Calculated properties

Crystal, Symmetry, Functional, Remark, Mixing enthalpy with respect to Cm HfZrTiS6 and Cm HfZrTiSe6 [meV/atom]
HfZrTiSe5S, Cm, HSE06+D3(BJ), doubtful: the cell and its end members may not have kept one structure, 6.425